Within RPBE on r2SCAN geometries, Y at an W site in a-W2N (arithmetic mean over sites) (remark: not checked against measurements; a learned potential made the glass; only 2 sites gave a value; sites were chosen for an easy hop of the host's atom) is found to have a binding energy of the solute–V_W pair at neighbouring sites (positive = bound) of 0.92 eV. Within RPBE on r2SCAN geometries, Pd at an W site in a-W64B20N16 (arithmetic mean over sites) (remark: not checked against measurements; a learned potential made the glass; sites were chosen for an easy hop of the host's atom) is found to have a binding energy of the solute–V_W pair at neighbouring sites (positive = bound) of 0.35 eV, a vacancy-mediated migration barrier into an adjacent W vacancy of 0.29 eV and an activation energy offset from tungsten self-diffusion by vacancy hopping (migration energy difference minus vacancy binding energy) of -0.81 eV.